DFT results

C-for-O substitution near the interface of a-SiO2 capping a-InGaZnO4 (model 2) (6.6 Å into the amorphous InGaZnO4 from interface 1) was studied in TASK (remark: one site in one model; a metastable level in HSE06; the glass itself may hold the carrier; includes a wider rearrangement of the stack; an unsure charge correction; the same calculation in HSE06 missed its lab check), where its trap energy ET − EV for the +3/+2 transition, with respect to the a-InGaZnO4 valence band equals 0.89 eV.
an O vacancy with added S near the interface of amorphous Al2O3 on amorphous InGaZnO4 (0.7 Å into the amorphous InGaZnO4 from interface 2) was studied in r2SCAN (remark: one site in one model; a metastable level in HSE06; the glass itself may hold the carrier; a nearby site is lower; a lower state of another sort isn't counted; includes a wider rearrangement of the stack; the same calculation in HSE06 missed its lab check), where its trap energy ET − EV for the +2/+1 transition, with respect to the a-InGaZnO4 valence band equals 0.90 eV.